First-principles data

Q: What does HSE06 ΔSCF on r²SCAN+rVV10 geometries give for a surface Si atom (bonded to 3 O, and to S of the adsorbate; 1.0 Å below the adsorbate-free surface's top heavy atom) beside reacted EtSH (split into C2H5S (on Si) and H (on O)) on dehydrated amorphous SiO2 with strained, exposed Si sites and 1.4 free OH/nm² (0.69 nm⁻² coverage) (remark: its lab check passed, but had no case like this; one small patch, and a learned potential made the glass; the surface is metastable, as it has a lower form; other products may be lower)?
A: The core-level Si 2p3/2 binding energy (from the vacuum level of the adsorbate-free surface, calibrated to one measured line) is 108.48 eV and the core-level Si 2p3/2 binding-energy shift (relative to the substrate's own line) is -0.37 eV.

Q: What does transition-state theory on rev-vdW-DF2//r²SCAN+rVV10 give for the reaction O-H* + SiCl4 → O-SiCl3* + HCl on amorphous Al2O3 surface with an OH density of 7.2 nm⁻² (1.11 nm² surface unit cell, gas-phase pressure of 10 Pa) (remark: this method missed its lab check on sticking probabilities; a higher saddle may lie on the way; includes a surface proton's move; one patch of a glass that a learned potential made; other bonds change too; the slab has a lower form)?
A: The log10 of the net rate per site in s⁻¹, ignoring competing reactions (150 °C) is 4.1, the log10 of the net rate per site in s⁻¹, ignoring competing reactions (250 °C) is 3.6, the log10 of the net rate per site in s⁻¹, ignoring competing reactions (350 °C) is 3.0 and the log10 of the net rate per site in s⁻¹, ignoring competing reactions (450 °C) is 2.6.

Q: What does transition-state theory on rev-vdW-DF2 with r²SCAN+rVV10's prefactor give for Pt/GaN(10-10) (single adatom, bare surface) (remark: the same calculation in r2SCAN+rVV10 missed its lab check on barriers)?
A: The rate per path of hopping in the second easiest direction (25 °C) is 9e-12 s⁻¹, the rate per path of hopping in the second easiest direction (100 °C) is 4.6e-07 s⁻¹, the rate per path of hopping in the second easiest direction (250 °C) is 0.11 s⁻¹ and the rate per path of hopping in the second easiest direction (400 °C) is 100 s⁻¹.

Task: estimate the ωB97M-V/SMD//B3LYP-D4 with no outer waters result for the aqueous conversion of [Cu(C2F3O2)(H2O)5]⁺ (octahedral, doublet, ligand bound by 1 carboxyl O) to [Cu(C2F3O2)(H2O)3]⁺ (square planar, doublet, ligand bound by 1 carboxyl O) (balanced by liquid water; ligand, in any protonation state: trifluoroacetate) (remark: not checked against measurements).
Answer: standard Gibbs energy change at 25 °C 21.1 kJ/mol

Q: What does transition-state theory on HSE06-D3(BJ)//r²SCAN+rVV10 give for tetrakis(dimethylamido)hafnium adsorbed on a full inhibitor layer of 1,2,4-triazole (bound by triazole + NH2* → C2H2N3* + NH3; 3.4 per nm²), less one molecule per cell, on amorphous Si3N4 surface with 4.3 NH2 nm⁻² and 4.3 NH nm⁻² (1.16 nm² supercell) (remark: not checked against measurements; one patch of a glass that a learned potential made; the slab has a lower form; with estimated vibrations)?
A: The Arrhenius activation energy of molecular desorption (250 °C) is 1.10 eV, the log10 of the rate constant of molecular desorption in s⁻¹ (150 °C) is 9.3 and the log10 of the rate constant of molecular desorption in s⁻¹ (250 °C) is 11.8.

Task: estimate the rev-vdW-DF2 result for the elementary step OSiO* + * → SiO* + O* on RuAl(100) with Al termination.
Answer: Si-O distance in the transition state (breaking bond) 3.31 Å, magnitude of the transition state's imaginary frequency (rigid slab) 90 cm-1, net Bader charge on the adsorbate in the transition state -2.51 e and zero-point correction to the forward barrier -0.03 eV

Task: estimate the ωB97M-V//ωB97X-D3(BJ) result for the gas-phase dissociation CH2NMe2 → NMe2 + CH2 (parent molecule: dimethylaminomethyl radical) (remark: not checked against measurements).
Answer: bond dissociation energy at 0 K 4.13 eV

Q: What does r²SCAN with semicore states give for a Ga atom (bonded to 4 O at 1.84 to 1.88 Å) in amorphous InGaZnO4 (defect-free, quenched sample 2) (remark: such values missed their lab check; a learned potential made the glass)?
A: The quadrupole coupling C_Q of ⁷¹Ga is -16.5 MHz.

Task: estimate the rev-vdW-DF2 result for the band of the rock of NH2 bonded to Si (3 modes per cell) at the reacting site before the step N-H* + SiMe3(NMe2) → N-SiMe3* + HNMe2 on Si(100)-(2×1), with one NH2 and one H on each dimer, and every NH2 on the same side of the row (1.2 nm² cell).
Answer: harmonic wavenumber (intensity-weighted mean) 838 cm-1

Task: estimate the LDA result for SrHfO3 with the perovskite structure (film orientation (111), biaxial strain 0%, space group Pnma (No. 62)) (remark: not checked against measurements).
Answer: strain energy relative to the stress-free cell 0.4 meV per formula unit and mean in-plane stress (positive if tensile) 0.4 GPa

Task: estimate the ωB97M-V/C-PCM//B3LYP-D4 with no outer waters and a literature proton hydration energy result for the aqueous equilibrium [FeCl3(H2O)2]⁻ ⇌ [FeCl3(OH)]²⁻ + H2O + H⁺ (remark: the same calculation in ωB97M-V/SMD missed its lab check).
Answer: pKa at 25 °C 10.0

Q: What does r²SCAN+rVV10 give for the reaction Hf(NO3)4 → Hf(NO3)4* (between the inhibitors) at a full inhibitor layer of (dimethylamino)trimethylsilane (bound by SiMe3(NMe2) → SiC5H14N* + ½ H2; 1.9 per nm²) on bare ruthenium(0001) (1.57 nm² supercell) (remark: not checked against measurements; the inhibitors move aside, over an unknown barrier; the top may be a constrained point on the way into the layer)?
A: The transition-state energy (relative to the separated reactants) is -1.51 eV.